orthorhombic TiBeSi (space group #62) (spin-orbit: if heavy) was studied in phonons alone in r2SCAN, at 300 K, where its phonon-limited electrical resistivity at 300 K equals 22.39 μΩ·cm and its conduction-electron mean free path at 300 K calculated with r2SCAN plus any correction for spin-orbit interaction equals 11.5 nm.
Na2SnSbI (space group R3m) was studied in HSE06+D3, where its average volume per atom equals 30 Å³ per atom.
Within hybrid DFT (HSE06), rhombohedral AgScTe2 (space group #166) is found to have a calculated band-gap energy of 1.0 eV.
rhombohedral KLaSe2 (space group #166) was studied in hybrid DFT (HSE06), where its calculated band-gap energy equals 3.0 eV.